DFT results

[PBEsol on r2SCAN geometries] Si(100)-(2×1), with one F on each dimer atom, recoil ejection of F from the surface, kick 25° from the outward normal at a random open azimuth to the F atom, which has 1 F-Si bond to the surface and is outermost, 1.18 nm² cell at 0 K (remark: the same calculation in r2SCAN missed its lab check on differences between elements' cohesive energies): neutral F removal energy at frozen geometry = 6.09 eV